Computed values

BaBeSbH (space group #156) | PET-OMat-S (machine-learned potential) | elastic constant C44: 37.79 GPa | Poisson's ratio (Hill average): 0.195 | longitudinal speed of sound in a polycrystal: 4.185 km/s | transverse speed of sound in a polycrystal: 2.576 km/s | elastic Debye temperature: 304.1 K
LaMn₂GeSi (space group #107) | SevenNet-0 (machine-learned potential) | elastic constant C44: 42.03 GPa | Poisson's ratio (Hill average): 0.335 | longitudinal speed of sound in a polycrystal: 4.638 km/s | transverse speed of sound in a polycrystal: 2.309 km/s | elastic Debye temperature: 296.1 K
CsCdP (space group #187) | PET-OMat-S (machine-learned potential) | elastic constant C44: 10.22 GPa | Poisson's ratio (Hill average): 0.221 | longitudinal speed of sound in a polycrystal: 3.249 km/s | transverse speed of sound in a polycrystal: 1.944 km/s | elastic Debye temperature: 198.3 K
Cd₄Cu (space group #139) | PET-OMat-S (machine-learned potential) | elastic constant C44: 2.23 GPa | Poisson's ratio (Hill average): 0.439